wurtzite ZnO [P63mc], Pb on Zn's site, net spin 1 μB at charge +1 and 0 μB at charge 0 by HISS => ΔQ in the one-dimensional configuration coordinate diagram (+1/0) 1.85 amu^½ Å, largest atomic displacement between the +1 and 0 charge states 0.23 Å
3C-SiC [F-43m], Mn on Si's site, 3C polytype, charge -1, spin 2, about Cs symmetry, nucleus: Si with 4 C at 1.83 to 1.89 Å, 3.11 Å from the atom with the most spin by r²SCAN on HSE06 geometries => net unpaired spin inside the atomic Voronoi polyhedron 0.028 electrons
amorphous GaZnO_x (Ga/Zn = 1/1), Zn atom (bonded to 4 O; 2.44 Å from the defect) at an O vacancy holding one H (charge -1; as H on metal; the missing O was bonded to 1 Ga and 3 Zn; nearest metals Zn at 1.7 Å, Ga at 1.7 Å, Zn at 1.8 Å, Zn at 2.1 Å and Zn at 3.7 Å) by LAK on r²SCAN geometries (remark: such values missed their lab check; a learned potential made the glass; it may ionize in a larger cell; metals trap two of the electrons) => C_Q (e²qQ/h) of ⁶⁷Zn 10.9 MHz
diffusion of the pair of substitutional Si and a vacancy on Al sites along the (211) twin boundary in θ-CuAl2 by DFT (PBEsol) (remark: not checked against measurements) => point-defect segregation energy from bulk CuAl₂ (negative if exothermic) -0.59 eV
cubic GaN (100) slab model (rock salt, Fm-3m, 8 cation layers, no substrate), 2×2 slab, coverage of 3 H₂O per 36 Å² on each face by r²SCAN+rVV10 (remark: the same calculation in HSE06 missed its lab check; it may have no barrier to the lower form; sensitive to the arrangement of H; only metastable; the k-mesh can miss a band edge) => average bulk-referenced IP of the two surfaces 4.80 eV
AlClI₂(ads) → AlI₂(ads) + Cl(ads) on Al-terminated Ni₂Al₃(101̄1) by rev-vdW-DF2 => d(Al–Cl) at the transition state for the bond being cleaved 3.35 Å, absolute value of the transition-state imaginary frequency, frozen slab 79 1/cm, net Bader charge of the adsorbate at the transition state -1.50 e, ZPE correction to E_a,fwd -0.01 eV
O-site vacancy in amorphous quaternary In–Ga–Zn–O, In:Ga:Zn = 2:3:1, site-averaged value by HSE06 (relaxed in HSE06) (remark: a learned potential made the glass; not checked against measurements; the RPA puts such levels lower in energy; some of its traps are shallow in r2SCAN, and may ionise in a larger cell) => charge-state transition level (2+/0) under the CBM -0.04 eV
cubic NiAl (nickel monoaluminide) [#221], randomly distributed Ar_Al substitutional defects, 6.1 defects per 100 lattice sites, i.e. 12% of the Al sublattice by LDA on PBEsol geometries (remark: the lattice partly rebuilt itself on relaxing; a cell changed shape, which a film might not allow) => N(E_F) 0.45 states/(eV atom)